Computed values

Crystal, Space group, Case, Theory, Theoretical electronic band gap [eV]
thallium zinc fluoride (Tl₂ZnF₄), "I4/mmm, no. 139", "(001) surface plane, slab thickness = 13.8 Å", r²SCAN, 4.23